Calculated properties

Q: What does ωB97X-D3(BJ) give for gaseous Cr(CO)5(CNMe)⁻ (doublet, in loosely held pieces, anion of: pentacarbonyl(methyl isocyanide)chromium)?
A: The Hirshfeld charge on Cr is 0.14 e and the integrated spin density on the Cr atom (Hirshfeld partitioning) is 0.31.

Task: estimate the ωB97X-D3(BJ) result for gaseous Cr(CO)4(PMe3) (name: tetracarbonyl(trimethylphosphine)chromium).
Answer: Hirshfeld charge on Cr 0.21 e, Hirshfeld q_min(CO ligand) -0.16 e, most positive stockholder (Hirshfeld) charge on a single carbon monoxide ligand -0.09 e and Hirshfeld charge on the PMe3 ligand 0.25 e